Crystal	Case	Theory	Remark	¹¹⁵In NMR quadrupolar coupling parameter C_Q [MHz]
indium gallium oxide (amorphous, 1 In per 5 Ga)	In atom (bonded to 4 O; to 5 O without the defect; 2.22 Å from the defect) at an O vacancy holding one H (charge +1; as H on metal; the missing O was bonded to 1 In and 2 Ga; nearest metals Ga at 1.7 Å, In at 2.2 Å, Ga at 2.8 Å, Ga at 3.0 Å and Ga at 3.3 Å)	LAK on r2SCAN geometries	such values missed their lab check, which had only other elements; a learned potential made the glass; includes a lasting rearrangement of the glass	137